DFT results

With PET-MAD-S 1.6 (machine-learned potential), we obtain for Al4InP4Sb in I-4 an enthalpy of formation of -0.54 eV per atom.